Calculated properties

Within r2SCAN, orthorhombic cesium copper sulfide CsCu5S3 [#51] is found to have a bulk modulus of 41 GPa.
orthorhombic ZnGaON [#31] was studied in r2SCAN+rVV10, where its calculated lowest direct bandgap equals 1.64 eV.
The point defect Cu_i in tetragonal magnesium indium nitride Mg6In2N [#123] was studied in r2SCAN, where its interstitial copper binding energy equals -1.41 eV, its volume occupied by a single inserted Cu atom equals 19.8 Å³ and its ΔM_tot of the cell on adding one Cu atom equals 0.00 μ_B.
Within RPA, on RPBE's structures, a (001)-oriented surface of B19 MoPt is found to have an adsorption energy of CO in the random phase approximation of -1.18 eV.
Within r2SCAN+rVV10, a (211)-oriented surface of tetragonal cerium boride CeB4 [#127] is found to have a specific surface energy of 2.38 J/m².
Within r2SCAN+rVV10, monoclinic Ga5As3Te3 [#7] is found to have a net magnetic moment μ of 0.00 μ_B/atom.
hexagonal lanthanum germanide La5Ge3 [#193] was studied in r2SCAN, where its highest magnetic moment on any atom equals 0.25 μ_B, its saturation magnetization equals 0.12 T, its abs(P(E_F)) equals 39 % and its energy of the lowest non-ferromagnetic order relative to the ferromagnetic state equals 9 meV per magnetic atom.
The (10-11) surface of Pb5V3O12F [P63/m] was studied in r2SCAN, where its adsorption energy of the undissociated H2 molecule with the r²SCAN meta-GGA equals -0.06 eV.
monoclinic CuAlSeS [#9] was studied in HSE06, where its net magnetic moment μ equals 0.00 μ_B/atom.
Within r2SCAN, the neutral point defect v_O in monoclinic lead tungsten oxide Pb2WO5 [#12] (at the O-rich extreme) is found to have a formation enthalpy of 4.00 eV.
Within a search for hops corrected in HSE06 (with a learned potential, which alone relaxed some or all structures), monoclinic dysprosium bismuth bromide DyBiBr6 [#5] is found to have an E_m(V_Br) along the lowest-barrier path (HSE06) of 0.434 eV.
tetragonal lead yttrium telluride PbY4Te3 [#139] was studied in r2SCAN+rVV10, where its mass density equals 6.67 g cm⁻³, its energy relative to the most stable decomposition products equals 1 meV atom⁻¹, its E_coh per atom equals 4.92 eV per atom and its electronic DOS g(E_F) equals 0.39 per eV per atom.